formula	symmetry	system	functional	remark	result
CaC2-type C$_{2}$Y	-	fluorine atom occupying a carbon lattice site, 1 in 16	WC	doubtful: it includes the strain energy of another functional's geometry	substitution energy E$_{sub}$ -2.00 eV
tetragonal AuLaO	P4/nmm	(1 0 1)-oriented surface, 3.5 Å film	AM05	-	CBM depth below vacuum 2.06 eV
tetragonal InRu$_{2}$Y$_{3}$	P4/mmm	zinc atom occupying an indium lattice site, 1 in 4	PET-MAD-S 1.6 (machine-learned potential)	-	substitution energy E$_{sub}$ 0.55 eV
Ni5Al3	Cmmm	-	r²SCAN+rVV10	-	D(E) averaged from about 0.4 eV below to about 0.4 eV above E$_{F}$ 0.437 states/eV per atom
cubic Pd$_{7}$Sn	Fm$\bar{3}$m	-	r²SCAN	-	D(E) averaged from about 0.4 eV below to about 0.4 eV above E$_{F}$ 1.079 states/eV per atom
ClOSc	-	bromine atom occupying a chlorine lattice site in a sheet, 1 in 8	HSE06	-	a 3.476 angstrom; unit cell dimension b 3.951 angstrom; out-of-plane distance between the outermost atoms 5.681 angstrom; average bond length at the dopant site (2 nearest neighbors) 2.657 angstrom; areal strain based on area per atom 0.271 %
triclinic ordered In$_{0.125}$Ga$_{0.875}$As$_{0.25}$Sb$_{0.75}$	P1	neutral gallium monovacancy (site 1 of 7), 32-atom cell, from the pure elements	LDA	doubtful: it includes the strain energy of another functional's geometry	E$_{f}$ 2.36 eV
cubic FeGa$_{4}$Mn$_{4}$Ni$_{4}$Ru$_{3}$	P$\bar{4}$3m	-	LDA	-	bulk modulus B 228 GPa
tetragonal Au$_{2}$Pd$_{9}$Zr	P4/mmm	silver atom occupying a gold lattice site, 1 in 4	TASK	-	D(E) averaged from about 0.4 eV below to about 0.4 eV above E$_{F}$ 0.742 states/eV per atom
monoclinic HgK$_{2}$Te$_{2}$	C2/m	(0 1 0)-oriented surface, 14.1 Å film	PBEsol	-	E$_{vac}$ − E$_{VBM}$ 4.75 eV
monoclinic HfS$_{2}$Te$_{2}$V	P2/m	sheet, 2 layers	LDA	-	total magnetic moment per atom 0.19 μB/atom
orthorhombic ordered Bi$_{2}$SSe$_{0.5}$Te$_{1.5}$	Imm2	-	r²SCAN	-	E$_{form}$ -0.05 eV atom⁻¹